Calculated properties

Mn4MoTa in F-43m by DFT-r2SCAN → unscreened plasma energy of free electrons 1.70 eV, lowest plasmon 20.08 eV, sunlight absorbed by an opaque piece 41 %, daylight through a 10 nm film 16 %, mean interband ε2 from 800 to 2500 nm 46
V3NbC2 in Imma by DFT-r2SCAN → unscreened plasma energy of free electrons 3.81 eV, least unscreened plasma energy over polarisations 3.65 eV, lowest plasmon 21.97 eV, sunlight absorbed by an opaque piece 43 %, daylight through a 10 nm film 21 %, width of hyperbolic range 0.00 eV